DFT results

CuIn2AsS2(100) surface (I-4m2), 8.1 Å film
functional: PBEsol
EA: 4.5 eV

MoSeTe, P substituting for Te in a sheet, 1 in 12
functional: PBEsol
remark: doubtful
EA: 4.9 eV

Sb2SSeTe (C2/m), sheet, 3 layers
functional: HISS
EA: 4.7 eV

TiSnS3Se, Sn(Ti)^{0} center (next to 4 S and 2 Se) in a sheet, 36-atom cell
functional: r²SCAN+rVV10
remark: doubtful
EA: 5.6 eV

PbSnTe2(11-20) surface (R3m), 8.8 Å film
functional: PBEsol
EA: 3.9 eV

bismuth selenide(100) surface (P21/m), 21.7 Å film
functional: r2SCAN
EA: 4.5 eV

copper chromium disulfide(11-20) surface (R3m), 6.9 Å film
functional: r2SCAN
EA: 5.0 eV

rhombohedral barium bismuthate(11-20) surface, 12.4 Å film
functional: vdW-DF2
EA: 4.4 eV

In2Ga2SSe3 (Pm), nanosheet, 1 layer
functional: mTASK
remark: doubtful
EA: 3.4 eV

BaSr2O3 (Immm), (100) surface, 3.7 Å film
functional: r2SCAN
EA: 0.9 eV

RbInPo (Cmcm), (001) surface, 8.3 Å film
functional: PBEsol
EA: 3.0 eV

BiGaSe3(001) surface (P21/m), 20.0 Å film
functional: HSE06
EA: 3.7 eV

InGa2P3 (C2/m), (100) surface, 17.9 Å film
functional: LDA
EA: 4.3 eV

HfMnO4(010) surface (P2/c), 10.3 Å film
functional: HISS
remark: not the ground state
EA: 5.9 eV

MgZnTe2(110) surface (I-42d), 20.0 Å film
functional: MS-PBEl
EA: 3.2 eV

GeSi2(001) surface (Pmna), 11.0 Å film, hydrogen-capped
functional: sX-LDA
EA: 3.8 eV

beta-bismuth ferrite(100) surface (Pnma), 5.5 Å film
functional: HSE06
remark: not the ground state
EA: 3.5 eV

wurtzite boron phosphide(10-10) surface, 16.5 Å film
functional: r2SCAN
EA: 4.4 eV

RbTl2F7(100) surface (Cmmm), 10.3 Å film
functional: r2SCAN
EA: 6.3 eV

cadmium bromide (P63mc), nanosheet, 1 layer
functional: r²SCAN+D4
EA: 3.7 eV

Pd2GeO6, neutral O vacancy (next to 3 Pd) in a sheet, 27-atom cell
functional: PBEsol
remark: doubtful
EA: 6.8 eV

ZnInNO(010) surface (Pmc21), 11.6 Å film
functional: HISS+SOC
EA: 4.8 eV

MgCd2Te3(110) surface (Cmc21), 4.5 Å film
functional: r2SCAN
EA: 3.1 eV

LiBaGaP2 (C2/m), (100) surface, 10.8 Å film
functional: r²SCAN+D3(BJ)
EA: 2.5 eV

trigonal Te (P3121), (0001) surface, 11.9 Å film
functional: PBEsol
EA: 5.0 eV
measured: Te (P3121): electron affinity 4.6 eV

silicon(110) surface (Ia-3), 4.7 Å film, hydrogen-capped
functional: r2SCAN
EA: 2.9 eV

hexagonal barium bromide(10-10) surface, 14.6 Å film
functional: PBEsol
EA: 2.6 eV

Ga3AlN2P2(11-20) surface (R3m), 5.3 Å film
functional: HSE06
EA: 4.2 eV

Ca2MgO3 (Immm), (001) surface, 14.6 Å film
functional: r2SCAN
EA: 1.0 eV

Y2ScInN4(100) surface (Pmm2), 11.9 Å film
functional: vdW-DF3-opt2
EA: 2.7 eV

CdSn4Te5(110) surface (I4), 20.9 Å film
functional: r2SCAN
EA: 4.3 eV

Sr2MgS3 (P-3m1), (10-10) surface, 14.0 Å film
functional: LDA
EA: 2.8 eV